{"compound": "Ta2O5", "space_group": "Cmmm", "system": "Mn substituting for Ta, 1 in 12", "experiment": "Ta2O5 (phase not stated): band gap = 4.0 eV (n-type)", "method": "DFT (PBEsol)", "computed width of the largest electronic gap close to EF [eV]": 0.877, "computed ε(lowest unoccupied) − ε(highest occupied) [eV]": 0.000}
{"compound": "BaCaRh₄In₂", "space_group": "No. 10", "method": "DFT (PBEsol)", "cell volume per atom [A^3/atom]": 23.7}
{"compound": "ThRuSi₃", "space_group": "No. 107", "system": "Al at the Si position (4-fold site), 1/15 substitution", "method": "hybrid DFT (HSE06)", "density of states N(E) averaged over approximately EF ± 0.4 eV [states/eV per atom]": 0.277}
{"compound": "InGa7P8", "space_group": "Amm2", "system": "neutral P vacancy (site 3 of 4), 32-atom cell", "method": "DFT (LDA)", "computed width of the largest electronic gap close to EF [eV]": 0.231, "computed ε(lowest unoccupied) − ε(highest occupied) [eV]": 0.000}
{"compound": "stannite-type Cu₂CdGeTe₄", "method": "TASK", "computed width of the largest electronic gap close to EF [eV]": 0.632, "computed ε(lowest unoccupied) − ε(highest occupied) [eV]": 0.387}
{"compound": "Cr₃B₂", "space_group": "No. 127", "method": "DFT (PBEsol)", "density of states N(E) averaged over approximately EF ± 0.4 eV [states/eV per atom]": 0.793}
{"compound": "Ir₂Ni₃Cu₃Al₈", "space_group": "No. 99", "system": "Zn at the Cu position (next to 8 Al, 1 Cu and 5 Ir), 1/6 substitution", "method": "DFT (PBEsol)", "ΔE_sub [eV]": 0.63}
{"compound": "Ru2NiCu", "space_group": "P4/mmm", "method": "DFT (r2SCAN)", "lattice constant a [Å]": 2.571, "c-axis length [Å]": 7.490}
{"compound": "Rb2AuCuTe2", "space_group": "C2/m", "system": "(100) surface, 8.0 Å film", "method": "MGGAC", "computed smallest valence-to-conduction band gap at the same k-point [eV]": 1.954}
{"compound": "Cr₂TiO₄", "space_group": "No. 15", "method": "TASK", "maximum local spin moment [Bohr magnetons]": 3.721}
{"compound": "Cs₂SCl₄Br₂", "space_group": "No. 139", "method": "DFT (PBEsol)", "lowest q = 0 optical phonon frequency ν_opt (minus sign if imaginary) [cm⁻¹]": 43.66, "mean electronic dielectric constant ε∞": 3.944, "static refractive index n(0) averaged over directions": 1.986, "double refraction (ne − no)": 0.123}
{"compound": "(10-10) Ca₂PdAl₃ surface", "space_group": "No. 194", "system": "4.8 Å thin film", "method": "HSE03", "density of states N(E) averaged over approximately EF ± 0.2 eV [states/eV per atom]": 0.774}
{"compound": "Ti5AuIn4", "space_group": "P4/mmm", "system": "(110) surface, 8.3 Å film", "method": "DFT (LDA)", "remark": "doubtful: it includes the strain energy of another functional's geometry", "γ_surf [J/m2]": 1.69}
{"compound": "(001) FeRh₂Al₈ surface", "space_group": "No. 71", "system": "16.0 Å thin film", "method": "DFT (PBEsol)", "remark": "not the ground state", "magnetic moment per atom [μB per atom]": 0.06}
{"compound": "(010) Fe₂CoNi₃ surface", "space_group": "No. 65", "system": "20.9 Å thin film", "method": "DFT (PBEsol)", "density of states N(E) averaged over approximately EF ± 0.2 eV [states/eV per atom]": 0.781, "spin polarisation near the Fermi level [%]": -60.33, "maximum local spin moment [Bohr magnetons]": 2.981}
{"compound": "(101) SrScAs surface", "space_group": "No. 129", "system": "11.6 Å thin film", "method": "DFT (r2SCAN)", "density of states N(E) averaged over approximately EF ± 0.2 eV [states/eV per atom]": 0.789}